Computed values

We ran HSE06 on Rb2HCl (P4/mmm, tetragonal) and found that its conduction-band effective mass is 0.57 mₑ.